Formula; Space group; Case; Functional; Remark; Volume per atom [Å3/atom]
orthorhombic Ta3P5; Cmcm; under biaxial strain of +1.5% in the (010) plane; PBEsol; doubtful: this method may have relaxed the cell to another structure than the given one; 17
tetragonal Ta2W2Ti; I4mm; -; EAM (force field); -; 17